DFT results

corundum (aluminum oxide), F–Y complex (F_{O}–Y_{Al}), in its lowest form at each charge; HSE (remark: not checked against measurements); ΔEf (q = -1, EF = E_VBM) at a hydrostatic volume change ΔV/V0 = -1.5%: 448 meV; ΔEf (q = -1, EF = E_VBM) at a hydrostatic volume change ΔV/V0 = +1.5%: -450 meV; change in defect formation energy at +2% biaxial strain in the (001) plane for charge state -1, with the Fermi level at the VBM: -1454 meV; formation enthalpy change of the defect in charge state -1 with uniaxial loading along [100] to -1% strain, preferred orientation, Fermi energy at the valence-band edge: 142 meV; formation enthalpy change of the defect in charge state -1 with uniaxial loading along [100] to +1% strain, preferred orientation, Fermi energy at the valence-band edge: -308 meV
4H-SiC (P63mc), Nb on Si's site, in its lowest form at each charge; HSE (remark: not checked against measurements); ΔEf (q = -1, EF = E_VBM) at a hydrostatic volume change ΔV/V0 = -1.5%: 210 meV; ΔEf (q = -1, EF = E_VBM) at a hydrostatic volume change ΔV/V0 = +1.5%: -206 meV; change in defect formation energy at -2% biaxial strain in the (001) plane for charge state -1, with the Fermi level at the VBM: 598 meV; change in defect formation energy at +2% biaxial strain in the (001) plane for charge state -1, with the Fermi level at the VBM: -758 meV; formation enthalpy change of the defect in charge state -1 with uniaxial loading along [100] to -1% strain, preferred orientation, Fermi energy at the valence-band edge: 62 meV; formation enthalpy change of the defect in charge state -1 with uniaxial loading along [100] to +1% strain, preferred orientation, Fermi energy at the valence-band edge: -173 meV
monoclinic hafnia, Ta–Y complex (Ta_{Hf}–Y_{Hf}), in its lowest form at each charge; HSE (remark: not checked against measurements); change in defect formation energy at -1.5% volumetric strain under hydrostatic deformation, charge state 0: 58 meV; change in defect formation energy at +1.5% volumetric strain under hydrostatic deformation, charge state 0: -65 meV; strain-induced shift in formation energy under -2% in-plane biaxial strain on (001), charge state q = 0: 88 meV; strain-induced shift in formation energy under +2% in-plane biaxial strain on (001), charge state q = 0: -109 meV; ΔE^f (q = 0, σ ∥ [100], ε = -1%): 18 meV; ΔE^f (q = 0, σ ∥ [100], ε = +1%): -21 meV
ZrSiO4 (I41/amd), F on O's site next to a vacancy of O, in its lowest form at each charge; HSE (remark: not checked against measurements); ΔEf (q = +1, EF = E_VBM) at a hydrostatic volume change ΔV/V0 = -1.5%: -61 meV; ΔEf (q = +1, EF = E_VBM) at a hydrostatic volume change ΔV/V0 = +1.5%: 48 meV; change in defect formation energy at -2% biaxial strain in the (001) plane for charge state +1, with the Fermi level at the VBM: -117 meV; change in defect formation energy at +2% biaxial strain in the (001) plane for charge state +1, with the Fermi level at the VBM: 38 meV; formation enthalpy change of the defect in charge state +1 with uniaxial loading along [100] to -1% strain, preferred orientation, Fermi energy at the valence-band edge: -57 meV; formation enthalpy change of the defect in charge state +1 with uniaxial loading along [100] to +1% strain, preferred orientation, Fermi energy at the valence-band edge: -19 meV
rutile SnO2 (P42/mnm), Cd on Sn's site, in its lowest form at each charge; HSE (remark: the supercell may bias an open shell's anisotropy; not checked against measurements); ΔEf (q = -1, EF = E_VBM) at a hydrostatic volume change ΔV/V0 = -1.5%: 132 meV; ΔEf (q = -1, EF = E_VBM) at a hydrostatic volume change ΔV/V0 = +1.5%: -152 meV; change in defect formation energy at -2% biaxial strain in the (001) plane for charge state -1, with the Fermi level at the VBM: 126 meV; change in defect formation energy at +2% biaxial strain in the (001) plane for charge state -1, with the Fermi level at the VBM: -296 meV; change in defect formation energy at -1% strain under uniaxial stress along [100], charge state -1, Fermi level at the VBM: 22 meV; change in defect formation energy at +1% strain under uniaxial stress along [100], charge state -1, Fermi level at the VBM: -27 meV
HZO (#7), La–Y complex (La_{Zr}–Y_{Hf}), an ordered alloy, in its lowest form at each charge; HSE (remark: not checked against measurements); change in defect formation energy at -1.5% volumetric strain under hydrostatic deformation, charge state 0: 427 meV; change in defect formation energy at +1.5% volumetric strain under hydrostatic deformation, charge state 0: -415 meV; strain-induced shift in formation energy under -2% in-plane biaxial strain on (001), charge state q = 0: 635 meV; strain-induced shift in formation energy under +2% in-plane biaxial strain on (001), charge state q = 0: -587 meV; ΔE^f (q = 0, σ ∥ [100], ε = -1%): 101 meV; ΔE^f (q = 0, σ ∥ [100], ε = +1%): -96 meV
indium phosphide, Tc atom occupying an In lattice site, in its lowest form at each charge; HSE; change in defect formation energy at -1.5% volumetric strain under hydrostatic deformation, charge state 0: -103 meV; change in defect formation energy at +1.5% volumetric strain under hydrostatic deformation, charge state 0: 100 meV; strain-induced shift in formation energy under -2% in-plane biaxial strain on (001), charge state q = 0: -126 meV; strain-induced shift in formation energy under +2% in-plane biaxial strain on (001), charge state q = 0: 126 meV; ΔE^f (q = 0, σ ∥ [110], ε = -1%): -31 meV; ΔE^f (q = 0, σ ∥ [110], ε = +1%): 31 meV
alpha-quartz silica (#154), vacancy–H complex (V_{Si}–Hᵢ), in its lowest form at each charge; HSE (remark: the supercell may bias an open shell's anisotropy; depends on the cell's size; not checked against measurements); ΔEf (q = +1, EF = E_VBM) at a hydrostatic volume change ΔV/V0 = -1.5%: -62 meV; ΔEf (q = +1, EF = E_VBM) at a hydrostatic volume change ΔV/V0 = +1.5%: 104 meV; change in defect formation energy at -2% biaxial strain in the (001) plane for charge state +1, with the Fermi level at the VBM: 88 meV; change in defect formation energy at +2% biaxial strain in the (001) plane for charge state +1, with the Fermi level at the VBM: 128 meV; formation enthalpy change of the defect in charge state +1 with uniaxial loading along [100] to -1% strain, preferred orientation, Fermi energy at the valence-band edge: -45 meV; formation enthalpy change of the defect in charge state +1 with uniaxial loading along [100] to +1% strain, preferred orientation, Fermi energy at the valence-band edge: -32 meV
ZnTe (F-43m), Sn on Zn's site, in its lowest form at each charge; HSE (remark: not checked against measurements); change in defect formation energy at -1.5% volumetric strain under hydrostatic deformation, charge state 0: 130 meV; change in defect formation energy at +1.5% volumetric strain under hydrostatic deformation, charge state 0: -126 meV; strain-induced shift in formation energy under -2% in-plane biaxial strain on (001), charge state q = 0: 147 meV; strain-induced shift in formation energy under +2% in-plane biaxial strain on (001), charge state q = 0: -167 meV; ΔE^f (q = 0, σ ∥ [110], ε = -1%): 32 meV; ΔE^f (q = 0, σ ∥ [110], ε = +1%): -47 meV
wurtzite GaN (P63mc), Cd on Ga's site next to O on N's site, in its lowest form at each charge; HSE (remark: not checked against measurements); change in defect formation energy at -1.5% volumetric strain under hydrostatic deformation, charge state 0: 151 meV; change in defect formation energy at +1.5% volumetric strain under hydrostatic deformation, charge state 0: -148 meV; strain-induced shift in formation energy under -2% in-plane biaxial strain on (001), charge state q = 0: 303 meV; strain-induced shift in formation energy under +2% in-plane biaxial strain on (001), charge state q = 0: -322 meV; change in defect formation energy at -1% strain under uniaxial stress along [100] for charge state 0, most favorable orientation: 50 meV; change in defect formation energy at +1% strain under uniaxial stress along [100] for charge state 0, most favorable orientation: -56 meV
zinc-blende GaAs (F-43m), Si on As's site next to a vacancy of As, in its lowest form at each charge; HSE; ΔEf (q = +2, EF = E_VBM) at a hydrostatic volume change ΔV/V0 = -1.5%: 143 meV; ΔEf (q = +2, EF = E_VBM) at a hydrostatic volume change ΔV/V0 = +1.5%: -146 meV; formation energy shift for q = +2 at EF = EV under -2% in-plane biaxial strain on (001), energetically preferred orientation: 308 meV; formation energy shift for q = +2 at EF = EV under +2% in-plane biaxial strain on (001), energetically preferred orientation: 6 meV; formation enthalpy change of the defect in charge state +2 with uniaxial loading along [110] to -1% strain, preferred orientation, Fermi energy at the valence-band edge: 154 meV; formation enthalpy change of the defect in charge state +2 with uniaxial loading along [110] to +1% strain, preferred orientation, Fermi energy at the valence-band edge: 4 meV
gallium phosphide, Mg–O complex (Mg_{Ga}–O_{P}), in its lowest form at each charge; HSE (remark: not checked against measurements); ΔEf (q = -1, EF = E_VBM) at a hydrostatic volume change ΔV/V0 = -1.5%: -69 meV; ΔEf (q = -1, EF = E_VBM) at a hydrostatic volume change ΔV/V0 = +1.5%: 59 meV; formation energy shift for q = -1 at EF = EV under -2% in-plane biaxial strain on (001), energetically preferred orientation: -324 meV; formation energy shift for q = -1 at EF = EV under +2% in-plane biaxial strain on (001), energetically preferred orientation: -119 meV; formation enthalpy change of the defect in charge state -1 with uniaxial loading along [110] to -1% strain, preferred orientation, Fermi energy at the valence-band edge: -138 meV; formation enthalpy change of the defect in charge state -1 with uniaxial loading along [110] to +1% strain, preferred orientation, Fermi energy at the valence-band edge: -65 meV
diamond-cubic Ge (Fd-3m), Pt on Ge's site, in its lowest form at each charge; HSE (remark: the spin is unsure); change in defect formation energy at -1.5% volumetric strain under hydrostatic deformation, charge state 0: -14 meV; change in defect formation energy at +1.5% volumetric strain under hydrostatic deformation, charge state 0: 13 meV; strain-induced change in formation energy of the defect in charge state 0, most favourable orientation, (001) biaxial strain of -2%: -342 meV; strain-induced change in formation energy of the defect in charge state 0, most favourable orientation, (001) biaxial strain of +2%: -122 meV; change in defect formation energy at -1% strain under uniaxial stress along [110] for charge state 0, most favorable orientation: -78 meV; change in defect formation energy at +1% strain under uniaxial stress along [110] for charge state 0, most favorable orientation: -68 meV
zinc oxide, Al–Cu complex (Al_{Zn}–Cu_{Zn}), in its lowest form at each charge; HSE (remark: not checked against measurements); change in defect formation energy at -1.5% volumetric strain under hydrostatic deformation, charge state 0: -28 meV; change in defect formation energy at +1.5% volumetric strain under hydrostatic deformation, charge state 0: 21 meV; strain-induced shift in formation energy under -2% in-plane biaxial strain on (001), charge state q = 0: -65 meV; strain-induced shift in formation energy under +2% in-plane biaxial strain on (001), charge state q = 0: 22 meV; change in defect formation energy at -1% strain under uniaxial stress along [100] for charge state 0, most favorable orientation: -13 meV; change in defect formation energy at +1% strain under uniaxial stress along [100] for charge state 0, most favorable orientation: -6 meV
monoclinic gallium(III) oxide, Zn–vacancy complex (Zn_{Ga}–V_{O}), in its lowest form at each charge; HSE (remark: not checked against measurements); ΔEf (q = +1, EF = E_VBM) at a hydrostatic volume change ΔV/V0 = -1.5%: 72 meV; ΔEf (q = +1, EF = E_VBM) at a hydrostatic volume change ΔV/V0 = +1.5%: -78 meV; change in defect formation energy at -2% biaxial strain in the (001) plane for charge state +1, with the Fermi level at the VBM: 95 meV; change in defect formation energy at +2% biaxial strain in the (001) plane for charge state +1, with the Fermi level at the VBM: -43 meV; change in defect formation energy at -1% strain under uniaxial stress along [100], charge state +1, Fermi level at the VBM: -31 meV; change in defect formation energy at +1% strain under uniaxial stress along [100], charge state +1, Fermi level at the VBM: 29 meV
silicon, Pt–Sb complex (Pt_{Si}–Sb_{Si}), in its lowest form at each charge; HSE (remark: the spin is unsure); change in defect formation energy at -1.5% volumetric strain under hydrostatic deformation, charge state 0: 95 meV; change in defect formation energy at +1.5% volumetric strain under hydrostatic deformation, charge state 0: -94 meV; strain-induced change in formation energy of the defect in charge state 0, most favourable orientation, (001) biaxial strain of -2%: -44 meV; strain-induced change in formation energy of the defect in charge state 0, most favourable orientation, (001) biaxial strain of +2%: -354 meV; change in defect formation energy at -1% strain under uniaxial stress along [110] for charge state 0, most favorable orientation: -58 meV; change in defect formation energy at +1% strain under uniaxial stress along [110] for charge state 0, most favorable orientation: -110 meV
bcc iron, substitutional Rh atom; RPBE (remark: this method missed its lab check); formation energy relative to the unstrained crystal at -1.5% hydrostatic volume strain: 109 meV; formation energy relative to the unstrained crystal at +1.5% hydrostatic volume strain: -105 meV; change in defect formation energy at -2% biaxial strain in the (110) plane: 179 meV; change in defect formation energy at +2% biaxial strain in the (110) plane: -143 meV; formation energy change ΔE_form (uniaxial stress ∥ [100], -1% strain): 22 meV; formation energy change ΔE_form (uniaxial stress ∥ [100], +1% strain): -21 meV
rutile germania, Au atom occupying a Ge lattice site, in its lowest form at each charge; HSE (remark: the supercell may bias an open shell's anisotropy; not checked against measurements); ΔEf (q = -1, EF = E_VBM) at a hydrostatic volume change ΔV/V0 = -1.5%: 280 meV; ΔEf (q = -1, EF = E_VBM) at a hydrostatic volume change ΔV/V0 = +1.5%: -267 meV; change in defect formation energy at -2% biaxial strain in the (001) plane for charge state -1, with the Fermi level at the VBM: 427 meV; change in defect formation energy at +2% biaxial strain in the (001) plane for charge state -1, with the Fermi level at the VBM: -310 meV; change in defect formation energy at -1% strain under uniaxial stress along [100], charge state -1, Fermi level at the VBM: 54 meV; change in defect formation energy at +1% strain under uniaxial stress along [100], charge state -1, Fermi level at the VBM: -48 meV
magnesium oxide, B–Ga complex (B_{Mg}–Ga_{Mg}), in its lowest form at each charge; HSE (remark: not checked against measurements); ΔEf (q = +2, EF = E_VBM) at a hydrostatic volume change ΔV/V0 = -1.5%: 41 meV; ΔEf (q = +2, EF = E_VBM) at a hydrostatic volume change ΔV/V0 = +1.5%: -45 meV; formation energy shift for q = +2 at EF = EV under -2% in-plane biaxial strain on (001), energetically preferred orientation: 112 meV; formation energy shift for q = +2 at EF = EV under +2% in-plane biaxial strain on (001), energetically preferred orientation: -76 meV; formation enthalpy change of the defect in charge state +2 with uniaxial loading along [110] to -1% strain, preferred orientation, Fermi energy at the valence-band edge: 44 meV; formation enthalpy change of the defect in charge state +2 with uniaxial loading along [110] to +1% strain, preferred orientation, Fermi energy at the valence-band edge: 45 meV
beta-silicon nitride, C–Hf complex (C_{Si}–Hf_{Si}), in its lowest form at each charge; HSE (remark: the supercell may bias an open shell's anisotropy; not checked against measurements); ΔEf (q = +1, EF = E_VBM) at a hydrostatic volume change ΔV/V0 = -1.5%: 158 meV; ΔEf (q = +1, EF = E_VBM) at a hydrostatic volume change ΔV/V0 = +1.5%: -167 meV; change in defect formation energy at -2% biaxial strain in the (001) plane for charge state +1, with the Fermi level at the VBM: 422 meV; change in defect formation energy at +2% biaxial strain in the (001) plane for charge state +1, with the Fermi level at the VBM: -609 meV; formation enthalpy change of the defect in charge state +1 with uniaxial loading along [100] to -1% strain, preferred orientation, Fermi energy at the valence-band edge: -89 meV; formation enthalpy change of the defect in charge state +1 with uniaxial loading along [100] to +1% strain, preferred orientation, Fermi energy at the valence-band edge: -222 meV
bixbyite yttria, Al–vacancy complex (Al_{Y}–V_{O}), in its lowest form at each charge; HSE (remark: not checked against measurements); change in defect formation energy at -1.5% volumetric strain under hydrostatic deformation, charge state 0: -123 meV; change in defect formation energy at +1.5% volumetric strain under hydrostatic deformation, charge state 0: 105 meV; strain-induced change in formation energy of the defect in charge state 0, most favourable orientation, (001) biaxial strain of -2%: -235 meV; strain-induced change in formation energy of the defect in charge state 0, most favourable orientation, (001) biaxial strain of +2%: 40 meV; change in defect formation energy at -1% strain under uniaxial stress along [110] for charge state 0, most favorable orientation: -61 meV; change in defect formation energy at +1% strain under uniaxial stress along [110] for charge state 0, most favorable orientation: 6 meV
wurtzite AlN (P63mc), Be on Al's site next to Zn on Al's site, in its lowest form at each charge; HSE (remark: not checked against measurements); ΔEf (q = -1, EF = E_VBM) at a hydrostatic volume change ΔV/V0 = -1.5%: -5 meV; ΔEf (q = -1, EF = E_VBM) at a hydrostatic volume change ΔV/V0 = +1.5%: -3 meV; change in defect formation energy at -2% biaxial strain in the (001) plane for charge state -1, with the Fermi level at the VBM: 221 meV; change in defect formation energy at +2% biaxial strain in the (001) plane for charge state -1, with the Fermi level at the VBM: -270 meV; formation enthalpy change of the defect in charge state -1 with uniaxial loading along [100] to -1% strain, preferred orientation, Fermi energy at the valence-band edge: 43 meV; formation enthalpy change of the defect in charge state -1 with uniaxial loading along [100] to +1% strain, preferred orientation, Fermi energy at the valence-band edge: -50 meV
c-boron nitride, Be–C complex (Be_{B}–C_{N}), in its lowest form at each charge; HSE (remark: the pair may not be bound; not checked against measurements); ΔEf (q = -2, EF = E_VBM) at a hydrostatic volume change ΔV/V0 = -1.5%: 204 meV; ΔEf (q = -2, EF = E_VBM) at a hydrostatic volume change ΔV/V0 = +1.5%: -205 meV; formation energy shift for q = -2 at EF = EV under -2% in-plane biaxial strain on (001), energetically preferred orientation: 200 meV; formation energy shift for q = -2 at EF = EV under +2% in-plane biaxial strain on (001), energetically preferred orientation: -805 meV; formation enthalpy change of the defect in charge state -2 with uniaxial loading along [110] to -1% strain, preferred orientation, Fermi energy at the valence-band edge: 0 meV; formation enthalpy change of the defect in charge state -2 with uniaxial loading along [110] to +1% strain, preferred orientation, Fermi energy at the valence-band edge: -204 meV
zinc-blende GaSb (F-43m), Ga on Sb's site next to Te on Sb's site, in its lowest form at each charge; HSE (remark: not checked against measurements); ΔEf (q = -1, EF = E_VBM) at a hydrostatic volume change ΔV/V0 = -1.5%: -22 meV; ΔEf (q = -1, EF = E_VBM) at a hydrostatic volume change ΔV/V0 = +1.5%: 17 meV; formation energy shift for q = -1 at EF = EV under -2% in-plane biaxial strain on (001), energetically preferred orientation: -132 meV; formation energy shift for q = -1 at EF = EV under +2% in-plane biaxial strain on (001), energetically preferred orientation: -128 meV; formation enthalpy change of the defect in charge state -1 with uniaxial loading along [110] to -1% strain, preferred orientation, Fermi energy at the valence-band edge: -71 meV; formation enthalpy change of the defect in charge state -1 with uniaxial loading along [110] to +1% strain, preferred orientation, Fermi energy at the valence-band edge: -31 meV
CuAu-I ordered GaInAs₂, Ta atom occupying a Ga lattice site, an ordered alloy, in its lowest form at each charge; HSE (remark: not checked against measurements); ΔEf (q = +1, EF = E_VBM) at a hydrostatic volume change ΔV/V0 = -1.5%: 48 meV; ΔEf (q = +1, EF = E_VBM) at a hydrostatic volume change ΔV/V0 = +1.5%: -46 meV; change in defect formation energy at -2% biaxial strain in the (001) plane for charge state +1, with the Fermi level at the VBM: 184 meV; change in defect formation energy at +2% biaxial strain in the (001) plane for charge state +1, with the Fermi level at the VBM: -140 meV; formation energy at -1% strain under uniaxial stress along [100] (tetragonal axes) relative to the unstrained crystal, charge state +1, Fermi level at the valence band maximum: 82 meV; formation energy at +1% strain under uniaxial stress along [100] (tetragonal axes) relative to the unstrained crystal, charge state +1, Fermi level at the valence band maximum: -9 meV
HfSiO4 (I41/amd), P on Si's site next to Ti on Hf's site, in its lowest form at each charge; HSE (remark: the supercell may bias an open shell's anisotropy; not checked against measurements); change in defect formation energy at -1.5% volumetric strain under hydrostatic deformation, charge state 0: -84 meV; change in defect formation energy at +1.5% volumetric strain under hydrostatic deformation, charge state 0: 72 meV; strain-induced shift in formation energy under -2% in-plane biaxial strain on (001), charge state q = 0: -215 meV; strain-induced shift in formation energy under +2% in-plane biaxial strain on (001), charge state q = 0: 125 meV; change in defect formation energy at -1% strain under uniaxial stress along [100] for charge state 0, most favorable orientation: -61 meV; change in defect formation energy at +1% strain under uniaxial stress along [100] for charge state 0, most favorable orientation: 21 meV
cubic BAs (F-43m), Si on As's site next to interstitial H, in its lowest form at each charge; HSE (remark: the pair may not be bound; a charge isn't stable at this strain; not checked against measurements); ΔEf (q = -2, EF = E_VBM) at a hydrostatic volume change ΔV/V0 = -1.5%: 64 meV; formation energy shift for q = -2 at EF = EV under -2% in-plane biaxial strain on (001), energetically preferred orientation: -105 meV; formation energy shift for q = -2 at EF = EV under +2% in-plane biaxial strain on (001), energetically preferred orientation: -536 meV; formation enthalpy change of the defect in charge state -2 with uniaxial loading along [110] to -1% strain, preferred orientation, Fermi energy at the valence-band edge: -135 meV; formation enthalpy change of the defect in charge state -2 with uniaxial loading along [110] to +1% strain, preferred orientation, Fermi energy at the valence-band edge: -156 meV
bixbyite scandia, Al–F complex (Al_{Sc}–F_{O}), in its lowest form at each charge; HSE (remark: not checked against measurements); ΔEf (q = +1, EF = E_VBM) at a hydrostatic volume change ΔV/V0 = -1.5%: -116 meV; ΔEf (q = +1, EF = E_VBM) at a hydrostatic volume change ΔV/V0 = +1.5%: 106 meV; formation energy shift for q = +1 at EF = EV under -2% in-plane biaxial strain on (001), energetically preferred orientation: -144 meV; formation energy shift for q = +1 at EF = EV under +2% in-plane biaxial strain on (001), energetically preferred orientation: 176 meV; formation enthalpy change of the defect in charge state +1 with uniaxial loading along [110] to -1% strain, preferred orientation, Fermi energy at the valence-band edge: -50 meV; formation enthalpy change of the defect in charge state +1 with uniaxial loading along [110] to +1% strain, preferred orientation, Fermi energy at the valence-band edge: 24 meV
rhombohedral LAO (#167), Mg–vacancy complex (Mg_{Al}–V_{O}), in its lowest form at each charge; HSE (remark: rough, as the host's stress is far from linear; not checked against measurements); ΔEf (q = +1, EF = E_VBM) at a hydrostatic volume change ΔV/V0 = -1.5%: 88 meV; ΔEf (q = +1, EF = E_VBM) at a hydrostatic volume change ΔV/V0 = +1.5%: -94 meV; change in defect formation energy at +2% biaxial strain in the (001) plane for charge state +1, with the Fermi level at the VBM: -155 meV; formation enthalpy change of the defect in charge state +1 with uniaxial loading along [100] to -1% strain, preferred orientation, Fermi energy at the valence-band edge: 86 meV; formation enthalpy change of the defect in charge state +1 with uniaxial loading along [100] to +1% strain, preferred orientation, Fermi energy at the valence-band edge: 4 meV
cubic diamond (carbon), Sn–C complex (Sn_{C}–Cᵢ), in its lowest form at each charge; HSE (remark: depends on the cell's size); ΔEf (q = +1, EF = E_VBM) at a hydrostatic volume change ΔV/V0 = -1.5%: 1161 meV; ΔEf (q = +1, EF = E_VBM) at a hydrostatic volume change ΔV/V0 = +1.5%: -1132 meV; formation energy shift for q = +1 at EF = EV under -2% in-plane biaxial strain on (001), energetically preferred orientation: 2217 meV; formation energy shift for q = +1 at EF = EV under +2% in-plane biaxial strain on (001), energetically preferred orientation: -2756 meV; formation enthalpy change of the defect in charge state +1 with uniaxial loading along [110] to -1% strain, preferred orientation, Fermi energy at the valence-band edge: 536 meV; formation enthalpy change of the defect in charge state +1 with uniaxial loading along [110] to +1% strain, preferred orientation, Fermi energy at the valence-band edge: -801 meV
monoclinic zirconium dioxide (#14), C–Ca complex (C_{O}–Ca_{Zr}), in its lowest form at each charge; HSE (remark: not checked against measurements); ΔEf (q = +4, EF = E_VBM) at a hydrostatic volume change ΔV/V0 = -1.5%: 298 meV; ΔEf (q = +4, EF = E_VBM) at a hydrostatic volume change ΔV/V0 = +1.5%: -359 meV; change in defect formation energy at -2% biaxial strain in the (001) plane for charge state +4, with the Fermi level at the VBM: 108 meV; change in defect formation energy at +2% biaxial strain in the (001) plane for charge state +4, with the Fermi level at the VBM: -502 meV; change in defect formation energy at -1% strain under uniaxial stress along [100], charge state +4, Fermi level at the VBM: 71 meV; change in defect formation energy at +1% strain under uniaxial stress along [100], charge state +4, Fermi level at the VBM: -92 meV
fluorite calcium fluoride, Y–vacancy complex (Y_{Ca}–V_{F}), in its lowest form at each charge; HSE (remark: the supercell may bias an open shell's anisotropy; not checked against measurements); ΔEf (q = -1, EF = E_VBM) at a hydrostatic volume change ΔV/V0 = -1.5%: 73 meV; ΔEf (q = -1, EF = E_VBM) at a hydrostatic volume change ΔV/V0 = +1.5%: -76 meV; formation energy shift for q = -1 at EF = EV under -2% in-plane biaxial strain on (001), energetically preferred orientation: 62 meV; formation energy shift for q = -1 at EF = EV under +2% in-plane biaxial strain on (001), energetically preferred orientation: -277 meV; formation enthalpy change of the defect in charge state -1 with uniaxial loading along [110] to -1% strain, preferred orientation, Fermi energy at the valence-band edge: 6 meV; formation enthalpy change of the defect in charge state -1 with uniaxial loading along [110] to +1% strain, preferred orientation, Fermi energy at the valence-band edge: -37 meV